Task: estimate the DFT-PBEsol result for BaPdTe2 (space group I-4m2, No. 119).
Answer: V/N 29.8 A^3/atom